First-principles data

According to HSE06 hybrid DFT, a zinc-on-gallium substitution (Zn_Ga) in TiCoPdGa [I4̄m2, No. 119] (site fraction 1/8) has a substitution energy E_sub of 0.51 eV.
According to DFT (PBEsol), an iodine-on-sulfur substitution (I_S) (site 2 of 3) in Cu₃PS₄ [Pmn2₁, No. 31] (6.25% I substitution) (remark: doubtful: the moment doesn't fit the electron count, so bands are partly filled on this k-mesh) has a M_tot per cell of 0.711 μB and a maximum local spin moment of 0.121 μB.
According to r2SCAN meta-GGA, Pb substituting for Na in Na2HgSe2 [I4/mmm] (1 in 10) (remark: doubtful: two programs disagree under PBEsol) has a cell length c of 16.32 Å.
According to HSE06 hybrid DFT, Nb₂MoCo(110) surface [Fm3̄m, No. 225] (6.6 Å thick layer) has a calculated VBM–CBM gap of 0.00 eV.